1. NbSiSe in P4/nmm, #129, -1.6% biaxial strain in the (001) plane: r2SCAN+D3(BJ) lattice constant a 3.363 Å, lattice constant c 9.471 Å, density 6.198 g/cm³, mean distance to the nearest neighbour 2.561 Å, shortest distance from Se to its first shell of neighbours 2.688 Å, longest distance from Se to its first shell of neighbours 2.688 Å